Simulation summary

Crystal & Symmetry & System & Method & Remark & Result & experiment \\
\hline
orthorhombic TiAg & Pmma & - & PET-OMat-S (machine-learned potential) & - & lowest optical phonon at the zone centre (negative if imaginary) 89.58 cm⁻¹ & - \\
tetragonal TiRh2Al3 & P4/mmm & +0.75% biaxial strain in the (001) plane & r²SCAN & - & strain normal to the (001) plane -0.843 % & - \\
γ-TiCu & P4/nmm & +1.5% shear strain between [100] and [001] & SCAN & - & density of states within about 0.2 eV of the Fermi level 0.577 states/eV per atom; mean Fermi velocity 3.872 10⁵ m/s & - \\
monoclinic InAl3P2As2 & Cm & - & LDA & - & theoretical smallest direct gap 1.578 eV & - \\
CoPd & P4/mmm & - & LDA & - & density of states within about 0.4 eV of the Fermi level 1.317 states/eV per atom; spin polarisation near the Fermi level -73.25 %; largest spin moment on one atom 1.864 μB & CoPd (phase not stated): ordered moment = 2 μB (for Co, neutron diffraction) \\
cubic MgYPt4 & F-43m & - & LDA & - & formation energy -0.92 eV per atom & - \\
YTi2Fe3 & P4/mmm & - & PET-OMat-S (machine-learned potential) & - & lowest optical phonon at the zone centre (negative if imaginary) 80.57 cm⁻¹ & - \\
Al3P2Sb & P3m1 & -1.6% uniaxial strain along [11-20] & PBEsol & - & volume 23.0 Å³ per atom & - \\
Ba2CuAgCd2S5 & Cm & +0.75% biaxial strain in the (001) plane & GW (G₀W₀@r²SCAN) & - & theoretical smallest direct gap 1.850 eV & - \\
rhombohedral Mg3InGaO6 & R3m & - & DD-r²SCANH & - & theoretical smallest direct gap 5.398 eV & - \\
tetragonal PdCu2Al3 & P4/mmm & - & rev-vdW-DF2 & - & formation energy -0.42 eV per atom & - \\
trigonal K3NaMoWO8 & P3m1 & +1% uniaxial strain along [11-20] & SCAN0 & doubtful: the cells may differ in a second way, such as a distortion that only some of them made, so their differences needn't come from the stated change & theoretical smallest direct gap 7.391 eV & - \\
tetragonal Rb2NbO3F & I4mm & - & RPA@r²SCAN & - & formation energy -2.73 eV per atom & - \\
orthorhombic V3Nb3Pt2 & Pmm2 & on the lattice of Ta3Nb3Pt2 & HSE06 & - & theoretical band gap 0.00 eV & - \\
rhombohedral Pb3SnO6 & R-3 & - & TM & - & theoretical smallest direct gap 1.614 eV & - \\
Au4AgIn & C2/m & +1.6% uniaxial strain along [001], other dimensions held & HSE06 & - & lowest optical phonon at the zone centre (negative if imaginary) 37.42 cm⁻¹ & - \\
cubic CrMn2Ni & Fm-3m & - & LDA & doubtful & volume 10.6 Å³ per atom & - \\
tetragonal K2HgSnSe4 & I-42m & +3% biaxial strain in the (001) plane & r²SCANh & - & theoretical smallest direct gap 2.579 eV; energy relative to the unstrained cell 7.127 meV/atom; mean in-plane stress, positive in tension 1.278 GPa & - \\
beta-mercury(II) sulfide & - & +1% uniaxial strain along [001] & BLYP & - & energy relative to the unstrained cell 0.170 meV/atom; uniaxial stress, positive in tension 0.220 GPa & - \\
Na2Pt2P2SO7 & Cm & - & r²SCAN & - & density 4.806 g/cm³; mean distance to the nearest neighbour 1.788 Å; lattice constant a 9.422 Å; lattice constant b 8.727 Å; lattice constant c 6.879 Å; β of the conventional cell 128.3 ° & - \\
tetragonal ordered CdSe0.5S0.5 & P-4m2 & 3 + 3 superlattice & PET-OMat-S (machine-learned potential) & - & volume 28.0 Å³ per atom & - \\
Mn2FeGe & F-43m & - & HSE12 & - & density of states within about 0.2 eV of the Fermi level 0.364 states/eV per atom; spin polarisation near the Fermi level -54.78 %; largest spin moment on one atom 4.334 μB & - \\
La2Y2O4TeSe & Amm2 & - & PBEsol & - & mean electronic relative permittivity 6.749; long-wavelength refractive index (mean over directions) 2.598 & - \\
cubic NiSn2 & Fm-3m & - & LDA & doubtful: the k-mesh, or the interpolation on it, may be too coarse & density of states within about 0.4 eV of the Fermi level 0.432 states/eV per atom & - \\